Relaxed structures from a DFT study of Al on B's site next to N on B's site in BN (P63/mmc); at the measured lattice

They can include metastable forms, forms that only their symmetry keeps from distorting, and reference structures, such as a clean host or a free molecule. Many lattices were held, and may come from another functional. Learned potentials proposed many of the starting structures, and made any amorphous part.

A supercell with the defect (1 Al, 82 B and 85 N atoms, charge +2), relaxed in r2SCAN:
168
Lattice="-8.764 6.5056 -6.661 -8.764 6.5056 6.661 8.764 6.5056 -6.661" pbc="T T T"
N -0.014 11.527 -11.743
B -1.251 12.345 -11.748
N -1.227 13.772 -11.601
B -3.765 9.4 -8.352
B -1.264 9.401 -8.354
N -2.513 10.121 -8.355
N -0.01 10.121 -8.357
B -6.267 9.4 -8.337
B 1.241 9.4 -8.338
B 3.745 9.403 -8.333
N -5.017 10.121 -8.345
N 2.493 10.123 -8.335
B -5.014 11.566 -8.342
B -2.514 11.567 -8.349
B -0.013 11.568 -8.342
N -6.268 12.29 -8.331
N -3.765 12.289 -8.342
N -1.262 12.29 -8.344
B -6.261 13.732 -8.332
B -3.763 13.733 -8.331
B -1.263 13.734 -8.328
N -5.016 14.458 -8.324
N -2.513 14.459 -8.322
B -5.013 15.902 -8.326
N -6.269 16.627 -8.331
N 6.271 5.224 -5.29
N -9.904 15.711 -5.262
N 3.759 5.079 -5.079
B 5.006 5.846 -5.088
N -9.95 14.415 -5.098
B -8.696 16.592 -5.07
N -6.252 5.06 -4.997
N -3.749 5.068 -4.991
N -1.248 5.073 -4.986
N 1.254 5.078 -4.983
B -7.509 5.769 -5.016
B -4.996 5.792 -4.995
B -2.496 5.795 -4.993
B 0.003 5.8 -4.987
B 2.507 5.804 -5.006
N -7.506 7.216 -4.987
N -5.001 7.234 -4.995
N -2.498 7.24 -4.993
N 0.005 7.245 -4.989
N 2.509 7.253 -4.981
B -6.253 7.947 -4.988
B -3.748 7.959 -4.996
B -1.246 7.964 -4.992
B 1.257 7.969 -4.983
B 3.755 7.989 -4.954
N -6.254 9.399 -4.978
N -3.75 9.406 -4.985
N -1.246 9.411 -4.982
N 1.26 9.415 -4.977
N 3.768 9.435 -4.956
B -10 10.099 -4.952
B -7.496 10.12 -4.962
B -5.001 10.121 -4.986
B -2.497 10.13 -4.995
B 0.007 10.135 -4.984
B 2.509 10.14 -4.967
N -9.996 11.558 -4.97
N -7.506 11.58 -4.953
N -5.005 11.571 -4.981
N -2.499 11.575 -4.983
N 0.008 11.579 -4.978
B -6.244 12.289 -4.97
B -3.748 12.296 -4.988
B -1.244 12.301 -4.985
N -8.792 13.735 -4.967
N -6.265 13.735 -4.972
N -3.753 13.74 -4.985
N -1.247 13.744 -4.981
B -7.472 14.478 -4.974
B -4.992 14.464 -4.979
B -2.496 14.467 -4.987
N -7.471 15.897 -4.975
N -4.99 15.905 -4.978
B -6.213 16.639 -4.977
N 5.003 7.278 -4.948
B -8.742 7.962 -4.95
B 6.267 7.971 -4.943
N -8.744 9.407 -4.949
B -8.76 12.243 -4.949
B -2.514 2.9 -1.672
B -0.007 2.898 -1.673
N -3.767 3.62 -1.668
N -1.261 3.621 -1.666
N 1.243 3.618 -1.667
B -6.275 5.061 -1.674
B -3.771 5.062 -1.675
B -1.259 5.062 -1.675
B 1.249 5.06 -1.673
N -7.524 5.785 -1.676
N -5.02 5.786 -1.678
N -2.514 5.789 -1.668
N -0.008 5.786 -1.667
B -7.528 7.229 -1.669
B -5.03 7.225 -1.686
B -2.516 7.224 -1.68
B 0.002 7.224 -1.683
N -8.774 7.953 -1.663
N -6.271 7.954 -1.676
N -3.767 7.954 -1.675
N -1.26 7.955 -1.654
N 1.244 7.953 -1.665
B -11.277 9.397 -1.655
B -8.777 9.396 -1.659
B -6.281 9.395 -1.679
B 1.256 9.396 -1.681
N -12.529 10.121 -1.659
N -10.026 10.121 -1.658
N -7.522 10.122 -1.671
N -5.017 10.122 -1.673
N -0.009 10.122 -1.662
B -15.031 11.568 -1.673
B -12.53 11.565 -1.665
B -10.027 11.565 -1.662
B -7.523 11.566 -1.669
B -5.023 11.574 -1.674
B -0.002 11.577 -1.678
N -13.782 12.29 -1.672
N -11.278 12.289 -1.678
N -8.773 12.29 -1.679
N -6.268 12.291 -1.68
N -3.765 12.294 -1.681
N -1.26 12.295 -1.684
B -13.782 13.736 -1.677
B -11.28 13.735 -1.682
B -8.774 13.735 -1.676
B -6.269 13.739 -1.676
B -3.766 13.75 -1.686
B -1.26 13.751 -1.69
N -15.034 14.459 -1.674
N -12.53 14.458 -1.693
N -10.025 14.458 -1.708
N -7.521 14.458 -1.686
N -5.018 14.462 -1.681
N -2.514 14.464 -1.68
B -3.802 9.38 -1.62
B -1.227 9.383 -1.622
B -2.512 11.615 -1.621
N -2.511 10.124 -1.362
Al -2.535 10.154 0.63
N -3.873 9.345 1.406
N -2.39 7.264 1.573
B -3.791 7.984 1.587
B -5.059 10.13 1.587
N -2.491 2.912 1.712
B -3.74 3.635 1.702
N -6.247 5.077 1.701
N -3.72 5.098 1.684
B -7.506 5.798 1.695
B -5 5.788 1.711
B -2.458 5.763 1.659
N -7.505 7.239 1.705
N -4.988 7.219 1.723
B -8.761 7.965 1.692
B -6.261 7.963 1.714
N -11.262 9.405 1.674
N -8.77 9.409 1.694
N -6.289 9.407 1.71
B -12.501 10.131 1.673
B -10.015 10.133 1.679
B -7.531 10.138 1.7
N -7.523 5.786 4.985
B -7.52 7.236 4.984
N -8.773 7.957 4.982
